When the gas-phase dissociative ionization e⁻ + MgCl(OSiMe3) → Mg(OSiMe3) + Cl⁺ + 2 e⁻ is calculated with r2SCAN-D4//ωB97X-D3(BJ) (remark: not checked against measurements), the 0 K thermochemical limit for the reaction is 17.75 eV.
We ran PBE0-D3(BJ)//ωB97X-D3(BJ) on the gas-phase dissociative ionization e⁻ + 1-C4F8 → C2F5 + C2F3⁺ + 2 e⁻ (parent molecule: octafluoro-1-butene) (remark: a ground state's spin is unsure) and found that its 0 K thermochemical limit for the reaction is 14.19 eV.
When the process FeS₂(g) + e⁻ → FeS(g) + S⁺(g) + 2e⁻ is calculated with CCSD(T)//ωB97X-D3(BJ) (remark: not checked against measurements; a ground state's spin is unsure), the 0 K thermochemical limit for the reaction is 13.01 eV.
When the gas-phase dissociative ionization e⁻ + AsH2(NCO) → AsH(NCO) + H⁺ + 2 e⁻ is calculated with B2GP-PLYP-D3(BJ)//ωB97X-D3(BJ) (remark: not checked against measurements), the 0 K thermochemical limit for the reaction is 16.42 eV.